Calculated properties

β′-MoO3 [P21/c], (001) surface / r2SCAN+U+rVV10 / surface energy per unit area: 0.46 J/m^2